cesium dimolybdate in C2/c, monoclinic
functional: r2SCAN+U
magnetic moment: 0.00 μB per atom